| compound | symmetry | case | theory | remark | result |
|---|---|---|---|---|---|
| monoclinic InGaZnO4 | P2/m, monoclinic | interstitial Br diffusion, with its cations ordered, path: the lowest for long-range travel along one line, charge +1 | DFT-PBEsol | not checked against measurements | diffusion energy barrier 1.20 eV |
| diffusion of the Co self-interstitial along the Σ9 (221)[1-10] symmetric tilt grain boundary in fluorite CoSi2 | - | - | DFT-PBEsol | not checked against measurements | diffusion barrier along [1-10] 1.59 eV; diffusion barrier along [11-4] 1.95 eV; minimum migration barrier over directions, relative to the bulk value -0.99 eV; migration barrier in the easiest direction minus the bulk's, plus the segregation energy -1.05 eV |
| monoclinic HfO2 | - | interstitial Ta diffusion, path: the lowest for long-range travel along one line, charge +2 | DFT-HSE06 | not checked against measurements | diffusion energy barrier 2.77 eV |
| the Si adatom on Si-terminated C40 VSi2(10-11) | - | top atoms shifted to the lowest form found in the cut's own cell | RPBE | the same calculation in r2SCAN missed its lab check on pure metals' adatoms; a lower path may exist; uses lower magnetic states in which it wasn't relaxed; this form of the face wouldn't be stable in equilibrium | migration energy perpendicular to [010] 0.80 eV |
| rhombohedral LaAlO3 | R-3c, rhombohedral | N–vacancy pair moving on the O sublattice, path: the lowest for long-range travel, charge +1 | DFT-HSE06 | an unconfirmed saddle; not checked against measurements | diffusion energy barrier 1.29 eV |
| zinc-blende ZnS | F-43m | O migration by the interstitial mechanism, path: the lowest for long-range travel, charge 0 | DFT-r2SCAN | not checked against measurements | diffusion energy barrier 1.44 eV; pressure derivative of the migration barrier, dE_m/dP 0.2 Å^3; dE_m/dε for in-plane biaxial strain, (001) plane (ε > 0 in tension, min. over orientations) -22 meV/%; rate of change of the diffusion barrier with equibiaxial tensile strain in the (001) plane, highest value over orientations 42 meV/%; lower limit over orientations of the slope of hopping barrier versus tensile strain, uniaxial loading along [110] -11 meV/%; maximum strain derivative of the migration barrier over orientations, uniaxial stress along [110] (tensile strain positive) 27 meV/% |
| C54 TiSi2 | Fddd, orthorhombic | Pd–vacancy pair moving on the Ti sublattice, path: the lowest for long-range travel | DFT-r2SCAN | not checked against measurements | diffusion energy barrier 4.36 eV |
| the Si vacancy on Si-terminated C49 ZrSi2(021) | - | top atoms shifted to the lowest form found in the cut's own cell | RPBE | the same calculation in r2SCAN missed its lab check on pure metals' adatoms; uses lower magnetic states in which it wasn't relaxed | diffusion barrier Em along [100] 0.54 eV; effective diffusion barrier along [100], formation energy plus migration barrier, stoichiometric crystal at 300 °C 1.57 eV |